PBE0 gives the scandium–titanium complex (Sc_{Zr}–Ti_{Zr}) in monoclinic zirconia (remark: the host may rearrange around Sc_Zr–Ti_Zr(+1)) a transition level ε(0/+1) measured from the VBM of 0.80 eV.

r2SCAN+rVV10 with HSE06 band edges gives a mercury vacancy in rhombohedral HgIn4P4S (space group R3m, no. 160) a transition level ε(-1/+2) measured from the VBM of 0.34 eV, a transition level ε(-1/+2) measured down from the CBM of 0.83 eV, a transition level ε(-2/-1) measured from the VBM of 0.54 eV and a transition level ε(-2/-1) measured down from the CBM of 0.63 eV.

r2SCAN with HSE06 band edges gives a substitutional selenium impurity at the arsenic site in monoclinic strontium zinc arsenide (Sr2Zn2As3) (space group C2/m, no. 12) (site 4i at 0.35 0 0.71) a transition level ε(0/+1) measured from the VBM of 0.64 eV and a transition level ε(0/+1) measured down from the CBM of 0.01 eV.

r2SCAN+rVV10 with HSE06 band edges gives a substitutional manganese impurity at the platinum site in 1T-platinum disulfide (space group P-3m1, no. 164) a transition level ε(-1/0) measured from the VBM of 0.90 eV and a transition level ε(-1/0) measured down from the CBM of 0.33 eV.

r2SCAN+rVV10 with HSE06 band edges gives a substitutional oxygen impurity at the antimony site in monoclinic ZnSnSbAs (space group Cc, no. 9) a transition level ε(-1/+1) measured from the VBM of 0.14 eV and a transition level ε(-1/+1) measured down from the CBM of 0.38 eV.

HSE06 gives a hydrogen interstitial defect in monoclinic mercury zinc telluride (HgZn2Te3) (space group Cc, no. 9) a transition level ε(-1/+1) measured from the VBM of 1.16 eV and a transition level ε(-1/+1) measured down from the CBM of 0.27 eV.

HSE06 predicts that a hafnium-on-copper antisite defect in orthorhombic lanthanum copper hafnium nitride (LaCuHf2N4) (space group Cmcm, no. 63) (remark: further charges may be stable) has a transition level ε(+2/+3) measured from the VBM of 0.97 eV, a transition level ε(+2/+3) measured down from the CBM of 0.03 eV, a transition level ε(+1/+2) measured from the VBM of 0.99 eV, a transition level ε(+1/+2) measured down from the CBM of 0.01 eV, a transition level ε(0/+1) measured from the VBM of 1.01 eV and a transition level ε(0/+1) measured down from the CBM of 0.00 eV.

DD-RSH-CAM predicts that a hydrogen vacancy in B1 potassium hydride has a transition level ε(0/+1) measured from the VBM of 4.06 eV, a transition level ε(0/+1) measured down from the CBM of 2.41 eV, a transition level ε(-1/0) measured from the VBM of 5.61 eV and a transition level ε(-1/0) measured down from the CBM of 0.86 eV.

r2SCAN with HSE06 band edges predicts that a hydrogen interstitial defect in cubic K3P6N11 (space group P4_132, no. 213) has a transition level ε(-1/+1) measured from the VBM of 3.01 eV and a transition level ε(-1/+1) measured down from the CBM of 2.38 eV.

r2SCAN with HSE06 band edges predicts that Sb on Ge's site in ZrGeO4 (space group I41/a) (remark: further charges may be stable) has a transition level ε(-1/+1) measured from the VBM of 4.17 eV and a transition level ε(-1/+1) measured down from the CBM of 1.61 eV.

HSE06 predicts that an oxygen vacancy in triclinic CaZrGeO5 (space group P-1, no. 2) (site 2i at 0.07 0.66 0.87) (remark: further charges may be stable) has a transition level ε(0/+2) measured from the VBM of 2.83 eV and a transition level ε(0/+2) measured down from the CBM of 2.83 eV.

r2SCAN with HSE06 band edges predicts that Al on Sc's site in Sc2S3 (space group P-1) (site 2i at 0.33 0.84 0.48) has a transition level ε(0/+1) measured from the VBM of 0.01 eV and a transition level ε(0/+1) measured down from the CBM of 2.23 eV.

HSE06 predicts that a substitutional sulfur impurity at the nitrogen site in tetragonal lithium cyanamide (Li2CN2) (space group I4/mmm, no. 139) has a transition level ε(0/+1) measured from the VBM of 2.91 eV, a transition level ε(0/+1) measured down from the CBM of 1.98 eV, a transition level ε(-1/0) measured from the VBM of 3.31 eV and a transition level ε(-1/0) measured down from the CBM of 1.58 eV.

r2SCAN with HSE06 band edges gives a hydrogen interstitial defect in rhombohedral Al3O3N (space group R-3m, no. 166) a transition level ε(-1/+1) measured from the VBM of 3.54 eV and a transition level ε(-1/+1) measured down from the CBM of 2.31 eV.

HSE06 gives interstitial Cu in ZrF4 (space group P21/c) a transition level ε(+1/+2) measured from the VBM of 4.36 eV and a transition level ε(+1/+2) measured down from the CBM of 3.48 eV.

DD-RSH-CAM predicts that interstitial nitrogen in α-strontium cyanamide has a transition level ε(-3/-2) measured from the VBM of 5.45 eV and a transition level ε(-3/-2) measured down from the CBM of 0.95 eV.